Calculated properties

1. In4AlPAs4 (Imm2), under uniaxial strain of +1% in the [100] direction: PET-OMAD-S (machine-learned potential) lowest optical phonon at the zone centre (negative if imaginary) 43.33 cm⁻¹
2. TaFeCoSi (F-43m): DFT-r2SCAN lowest optical phonon at the zone centre (negative if imaginary) 204.4 cm⁻¹
3. Mg3Te2Cl2 (I213): DFT-PBEsol lowest optical phonon at the zone centre (negative if imaginary) 53.32 cm⁻¹, mean electronic relative permittivity 5.539, long-wavelength refractive index (mean over directions) 2.353, birefringence (extraordinary less ordinary index) 0.000
4. Zr3SSe5 (P3m1), +2% biaxial strain in (0001), no Poisson relaxation: HSE06+D3(BJ) lowest optical phonon at the zone centre (negative if imaginary) 25.80 cm⁻¹
5. Na2Ga2O2SSe (Pm), -2% biaxial strain parallel to (001): DFT-PBEsol lowest optical phonon at the zone centre (negative if imaginary) 71.05 cm⁻¹, mean electronic relative permittivity 4.077, long-wavelength refractive index (mean over directions) 2.019
6. In2BSb3 (P3m1): PET-MAD-S 1.6+D3(BJ) (machine-learned potential) lowest optical phonon at the zone centre (negative if imaginary) 21.87 cm⁻¹
7. Zr2Zn2Sn (Cmmm): PET-OMat-S (machine-learned potential) lowest optical phonon at the zone centre (negative if imaginary) 78.32 cm⁻¹
8. Ir3WO8 (Immm): DFT-r2SCAN lowest optical phonon at the zone centre (negative if imaginary) 129.8 cm⁻¹
9. FrOsF6 (R-3): DFT-r2SCAN lowest optical phonon at the zone centre (negative if imaginary) 54.66 cm⁻¹
10. ZnIn2Se4 (P-42m), +1% biaxial strain parallel to (001): DFT-PBEsol lowest optical phonon at the zone centre (negative if imaginary) 53.71 cm⁻¹
11. Ru2CuAl (Pmmm): PET-OMAD-S (machine-learned potential) lowest optical phonon at the zone centre (negative if imaginary) 144.0 cm⁻¹
12. Y4GaN5 (C2/m): PET-OMat-S (machine-learned potential) lowest optical phonon at the zone centre (negative if imaginary) -127.0 cm⁻¹
13. Y4NiCu3 (P4/mmm): DFT-PBEsol lowest optical phonon at the zone centre (negative if imaginary) 52.06 cm⁻¹, resistivity from phonons at 300 K (in the basal plane) 20.99 μΩ cm, resistivity from phonons at 300 K (along c) 23.27 μΩ cm, electron-phonon coupling constant λ 0.430, electrons' mean free path at 300 K 5.212 nm
14. RbMg4Sb3 (P4/mmm): DFT-r2SCAN lowest optical phonon at the zone centre (negative if imaginary) 39.77 cm⁻¹, mean lattice thermal conductivity at 300 K 1.658 W/(m K), lattice thermal conductivity across the c axis at 300 K 2.236 W/(m K), lattice thermal conductivity along the c axis at 300 K 0.502 W/(m K), mean lattice thermal conductivity at 300 K with a single isotope of each element 1.724 W/(m K)
15. Mg3Cd3Zn2O8 (P4mm): DFT-PBEsol lowest optical phonon at the zone centre (negative if imaginary) 50.85 cm⁻¹
16. AgPbAsO4 (P-1): DFT-PBEsol lowest optical phonon at the zone centre (negative if imaginary) 46.19 cm⁻¹, mean electronic relative permittivity 5.022, long-wavelength refractive index (mean over directions) 2.241